Simulation summary

* Hf3C2N (#164): PET-OMat-S (machine-learned potential) second-order elastic constant C44 179.8 GPa, ν_VRH 0.207, polycrystalline longitudinal sound velocity 6.072 km s⁻¹, transverse acoustic velocity v_T in polycrystalline form 3.689 km s⁻¹, Debye temperature from elastic constants 526.2 K
* In2ZrCl6 (#162): rev-vdW-DF2 second-order elastic constant C44 1.84 GPa
* FeAu2In2 (#164): PET-OMat-S (machine-learned potential) second-order elastic constant C44 17.67 GPa, ν_VRH 0.439, polycrystalline longitudinal sound velocity 2.880 km s⁻¹, transverse acoustic velocity v_T in polycrystalline form 0.953 km s⁻¹, Debye temperature from elastic constants 117.7 K
* MnNiSe2O8 (#164): MACE-MPA-0 (machine-learned potential) (remark: not the ground state) second-order elastic constant C44 17.19 GPa, ν_VRH 0.365, polycrystalline longitudinal sound velocity 5.383 km s⁻¹, transverse acoustic velocity v_T in polycrystalline form 2.482 km s⁻¹, Debye temperature from elastic constants 349.0 K